Simulation summary

Compound	Space group	System	Theory	Lattice strain Δd/d0 of the (0001) planes [%]
C6TaV4W	P-6	biaxially strained by -0.8% in the (0001) plane	r²SCAN	0.347
MoSn2	P6_222	biaxially strained by +1.6% in the (0001) plane	GGA-PBEsol	-0.979
ordered MoSe0.5Te1.5	P3m1	biaxially strained by -1.5% in the (0001) plane	PBE+D3(BJ)	0.691
ordered Ta0.5Nb0.5W2.5Mo0.5	R3m	biaxially strained by +1.6% in the (0001) plane	r²SCAN	-1.338
In5PAs2Sb2	R3m	+1% biaxial strain in the (0001) plane	GGA-PBE	-0.567
ferroelectric LN	R3c	biaxially strained by +3% in the (0001) plane	LDA	-1.760
Ga3B3N5As	P3m1	-1.6% biaxial strain in the (0001) plane	PBE+D3(BJ)	0.107
SSe3TiW	P3m1	biaxially strained by +1% in the (0001) plane	PBE+D3(BJ)	-0.360
Hf2O9SnSr3	P-3m1	biaxially strained by +1.6% in the (0001) plane	GGA-PBEsol	-1.248
4H-zinc(II) sulfide	-	biaxially strained by -1.5% in the (0001) plane	GGA-PBE	0.877
MnO (manganese monoxide)	R-3m	biaxially strained by -1.5% in the (0001) plane	GGA-PBEsol	1.794
Co6MoTi	P-6m2	biaxially strained by -1.2% in the (0001) plane	r²SCAN	0.686
In2GaAlO6	P-6m2	+1% biaxial strain in the (0001) plane	GGA-PBE	-0.903
AlGa2N2P	P3m1	biaxially strained by +0.75% in the (0001) plane	GGA-PBE	-0.406
ordered CsPbBr1.5Cl1.5	R-3m	biaxially strained by +1% in the (0001) plane	GGA-PBEsol	-1.374
LiAuF6 (lithium hexafluoroaurate)	R-3	biaxially strained by -1.6% in the (0001) plane	GGA-PBEsol	1.142